Simulation summary

Within PBE+D3(BJ), a Hg-on-Al substitution in ordered In$_{0.5}$Al$_{0.5}$N (I$\bar{4}$2d) (1 in every 10 substituted) (remark: doubtful: a missing or small moment may come from starting with too little spin, or none) is found to have a total spin moment per cell of 0.000 Bohr magnetons and a highest spin magnetic moment among all atomic sites of 0.000 Bohr magnetons.
Within DFT-PBEsol, a neutral missing Te atom (next to 4 Cd) in MnCd$_{4}$Te$_{5}$ (I$\bar{4}$) (30-site supercell) is found to have a total spin moment per cell of 15 Bohr magnetons and a highest spin magnetic moment among all atomic sites of 4.183 Bohr magnetons.
A neutral Cd-on-Ge antisite in Cd2GeSiO6 (R3) (40-atom cell) was studied in r2SCAN+rVV10, where its total spin moment per cell equals 2 Bohr magnetons and its highest spin magnetic moment among all atomic sites equals 0.224 Bohr magnetons.
Within DFT (LDA), a neutral missing Al atom (site 2 of 2) in Al$_{2}$InScO$_{6}$ (R3) (40-site supercell) is found to have a total spin moment per cell of 3 Bohr magnetons and a highest spin magnetic moment among all atomic sites of 0.378 Bohr magnetons.
An As-on-Se substitution in SnSe$_{2}$ (I$\bar{4}$2d) (1 in every 20 substituted) was studied in DFT-r2SCAN, where its total spin moment per cell equals 1 Bohr magnetons and its highest spin magnetic moment among all atomic sites equals 0.437 Bohr magnetons.
Hg substituting for Al in calcite-type AlBO3 (R-3c) (1 in 8) was studied in DFT-PBE, where its total spin moment per cell equals 0.998 Bohr magnetons and its highest spin magnetic moment among all atomic sites equals 0.191 Bohr magnetons.
A neutral missing Al atom (site 2 of 3) in Al$_{6}$GaBP$_{8}$ (P$\bar{4}$2m) (32-site supercell) was studied in DFT-PBE (remark: doubtful: the moment doesn't fit the electron count, so bands are partly filled on this k-mesh), where its total spin moment per cell equals 0.876 Bohr magnetons and its highest spin magnetic moment among all atomic sites equals 0.072 Bohr magnetons.
Within DFT-PBEsol, Sb substituting for Zn in ZnCo2S4 (I41/amd) (1 in 4) (remark: doubtful) is found to have a total spin moment per cell of 0.388 Bohr magnetons and a highest spin magnetic moment among all atomic sites of 0.036 Bohr magnetons.
Within AM05, S substituting for I in KIF4 (Fmmm) (1 in 4) is found to have a total spin moment per cell of 1 Bohr magnetons and a highest spin magnetic moment among all atomic sites of 0.424 Bohr magnetons.
A Sn-on-Ga substitution in a sheet of GaTeCl (1 in every 12 substituted) was studied in r2SCAN+D3(BJ)-ATM, where its total spin moment per cell equals 1 Bohr magnetons and its highest spin magnetic moment among all atomic sites equals 0.156 Bohr magnetons.
Within DFT (LDA), a neutral Zn vacancy (site 2 of 2) in MgCd2Zn3O6 (C222) (24-atom cell) is found to have a total spin moment per cell of 2 Bohr magnetons and a highest spin magnetic moment among all atomic sites of 0.410 Bohr magnetons.
Within DFT-HSE06, an As-on-Te substitution (site 1 of 4) in ordered In$_{0.25}$Ga$_{0.75}$Te (P3m1) (doped with 25% arsenic) (remark: doubtful) is found to have a total spin moment per cell of 0.125 Bohr magnetons and a highest spin magnetic moment among all atomic sites of 0.066 Bohr magnetons.
A F-on-O substitution in TiSiO$_{4}$ (F$\bar{4}$3m) (doped with 6.25% fluorine) was studied in DFT-PBEsol, where its total spin moment per cell equals 1 Bohr magnetons and its highest spin magnetic moment among all atomic sites equals 0.619 Bohr magnetons.
A neutral missing Ge atom (site 4 of 5) in GeC (P3m1) (30-site supercell) was studied in DFT-r2SCAN (remark: doubtful: the moment doesn't fit the electron count, so bands are partly filled on this k-mesh), where its total spin moment per cell equals 3.702 Bohr magnetons and its highest spin magnetic moment among all atomic sites equals 0.540 Bohr magnetons.
Within PBE+D4, neutral H at an interstitial site in Si$_{2}$CO$_{6}$ (C2) (36-site supercell) is found to have a total spin moment per cell of 1 Bohr magnetons and a highest spin magnetic moment among all atomic sites of 0.415 Bohr magnetons.
A P-on-Se substitution (site 2 of 2) in HfSSe (R3m) (1 in every 8 substituted) was studied in DFT-PBEsol (remark: doubtful), where its total spin moment per cell equals 0.475 Bohr magnetons and its highest spin magnetic moment among all atomic sites equals 0.142 Bohr magnetons.
Au substituting for Cd (next to 1 S and 3 Se) in Cd2Zn2S3Se (P3m1) (1 in 8) was studied in DFT-HSE06 (remark: doubtful), where its total spin moment per cell equals 0.000 Bohr magnetons and its highest spin magnetic moment among all atomic sites equals 0.000 Bohr magnetons.
A F-on-O substitution (site 2 of 3) in MoO$_{3}$-II (P2$_{1}$/m) (1 in every 24 substituted) was studied in DFT (LDA) (remark: doubtful), where its total spin moment per cell equals 0.333 Bohr magnetons and its highest spin magnetic moment among all atomic sites equals 0.066 Bohr magnetons.
Within DFT-PBEsol, a substitutional Br atom in gray selenium (Se) (1 in every 27 substituted) (remark: doubtful) is found to have a total spin moment per cell of 0.077 Bohr magnetons and a highest spin magnetic moment among all atomic sites of 0.008 Bohr magnetons.
Within DFT-r2SCAN, a P-on-C substitution in PdRb$_{2}$C$_{2}$ (P$\bar{3}$m1) (doped at 1 in 12, biaxially strained by -0.75% in the (0001) plane) (remark: doubtful) is found to have a total spin moment per cell of 1 Bohr magnetons.
A neutral P vacancy (site 5 of 6) in GaAl5P6 (Cm) (36-atom cell) was studied in rSCAN (remark: doubtful: the moment doesn't fit the electron count, so bands are partly filled on this k-mesh), where its total spin moment per cell equals 0.789 Bohr magnetons and its highest spin magnetic moment among all atomic sites equals 0.126 Bohr magnetons.
A Te-on-I substitution in Na$_{3}$Cl$_{2}$I (P$\bar{3}$m1) (1 in every 4 substituted) was studied in RPBE+D3 (remark: doubtful: the moment doesn't fit the electron count, so bands are partly filled on this k-mesh), where its total spin moment per cell equals 0.777 Bohr magnetons and its highest spin magnetic moment among all atomic sites equals 0.311 Bohr magnetons.
Within DFT-PBEsol, a S-on-As substitution in Sb$_{3}$AsSe$_{3}$ (R3m) (1 in every 4 substituted) (remark: doubtful: the moment doesn't fit the electron count, so bands are partly filled on this k-mesh) is found to have a total spin moment per cell of 0.749 Bohr magnetons and a highest spin magnetic moment among all atomic sites of 0.081 Bohr magnetons.
A N-on-O substitution (3-fold site) in ordered In$_{0.5}$Al$_{1.5}$O$_{3}$ (R3) (doped with 16.7% nitrogen) was studied in DFT (LDA), where its total spin moment per cell equals 1 Bohr magnetons and its highest spin magnetic moment among all atomic sites equals 0.554 Bohr magnetons.